Computed values

Formula; Symmetry; System; Theory; Result
cubic CsK₂Sb; -; -; r2SCAN+rVV10; "vibrational free energy F_vib at T = 50 K 12 meV atom⁻¹; vibrational free energy F_vib at T = 100 K 2 meV atom⁻¹; vibrational free energy F_vib at T = 200 K -34 meV atom⁻¹; vibrational free energy F_vib at T = 298 K -83 meV atom⁻¹; vibrational free energy F_vib at T = 600 K -276 meV atom⁻¹; vibrational free energy F_vib at T = 1000 K -592 meV atom⁻¹"
Ag₂Ga₂Se₃S; C2; negative charge carriers (e⁻); HSE06 + SOC; "thermopower S with 1e+18 carriers/cm³ at 300 K -246 uV/K; thermopower S with 1e+19 carriers/cm³ at 300 K -89 uV/K; thermopower S with 1e+20 carriers/cm³ at 300 K -24 uV/K"
Ba₂Ca₂BiPO; I4mm; at 600 K; r2SCAN+rVV10; "cubic anharmonicity of the forces at classical thermal amplitudes as a percentage of the harmonic term 23; four-phonon scattering as a percentage of all scattering of heat-carrying phonons 18; coherence contribution to lattice thermal conductivity in percent 13"
InOCl; Pmmn; at 600 K; r2SCAN+rVV10; "lattice thermal conductivity κL 3.3 W/m-K; isotope-pure lattice thermal conductivity (LTC) 3.4 W/m-K; lattice thermal conductivity at a crystallite size of 100 nm 2.4 W/m-K; lattice thermal diffusivity 1.6 mm²/s; isochoric heat capacity per unit volume 2.05 MJ/(m³ K); heat-capacity-weighted anharmonic linewidth-to-frequency ratio in percent 5.6"